Cu grain boundary diffusion along the Σ9 (221)[11̄0] symmetric tilt boundary in fcc Al by GGA-PBEsol (remark: the same calculation in r2SCAN missed its lab check) -> Em(Cu_Al–V_Al) along [11̄0] 0.57 eV, Em(Cu_Al–V_Al) along [114̄] 1.03 eV, Em of the Cu interstitial/interstitialcy along [11̄0] 0.49 eV, Em of the Cu interstitial/interstitialcy along [114̄] 0.99 eV